Simulation summary

Q: What does HSE06 (partly with r²SCAN force constants) + T-matrix and Boltzmann transport give for interstitial Cl in zinc-blende GaAs (space group F-43m) (charge +1, no free-carrier scattering, 1e20 defects/cm³, 300 K, relaxation-time approximation) (remark: the same calculation in r2SCAN missed its lab check on dopants that give free carriers; the defect's scattering is probably a little low; from a small supercell, whose images affect the defect strongly; rough, as an atom is too loosely held to be harmonic)?
A: The frequency below which phonons carry 50% of the heat is 1.6 THz and the phonon mean free path at 50% cumulative thermal conductivity is 110 nm.